First-principles data

Ru (0001), bare, reaction AlMe2(OiPr) → AlMe(OiPr)* + Me* (AlMe2(OiPr) = isopropoxodimethylaluminium) at a full inhibitor layer of butanethiol (bound by BuSH → C4H9S* + ½ H2; 5.7 per nm²), less one molecule per cell,, lateral cell area 1.57 nm², under 10 Pa of gas
functional: transition-state theory on rev-vdW-DF2//r²SCAN+rVV10
remark: not checked against measurements; from a constrained structure, not a true saddle; the product can fall back, so it assumes a further step that takes 1 s; the top may be a constrained point on the way into the layer; with estimated vibrations
log10 of the site-normalised net rate (s⁻¹) at 150 °C, parallel reactions not considered: -2.6
log10 of the site-normalised net rate (s⁻¹) at 250 °C, parallel reactions not considered: -5.1
log10 of the site-normalised net rate (s⁻¹) at 350 °C, parallel reactions not considered: -6.7

methylated amorphous SiO2 (a model of SiOCH), with 2.8 Si-CH3 and 1.4 OH per nm², reaction [C2H3O2]* + Ru(dmpd)2 → dmpd* + [C2H3O2]Ru(dmpd) (Ru(dmpd)2 = bis(2,4-dimethylpentadienyl)ruthenium) at a full inhibitor layer of acetic acid (bound by AcOH + OH* → C2H3O2* + H2O; 0.7 per nm²), 1.45 nm² cell, gas at 10 Pa
functional: transition-state theory on ωB97M-V//r²SCAN+rVV10
remark: not checked against measurements; a higher saddle may lie on the way; a spectator ligand has slipped on or left its metal; from a constrained structure, not a true saddle; one patch of a glass that a learned potential made; the by-product is still bonded; the slab may have a lower form; with estimated vibrations
log10 of the site-normalised net rate (s⁻¹) at 150 °C, parallel reactions not considered: -39.2
log10 of the site-normalised net rate (s⁻¹) at 250 °C, parallel reactions not considered: -31.8
log10 of the site-normalised net rate (s⁻¹) at 350 °C, parallel reactions not considered: -26.8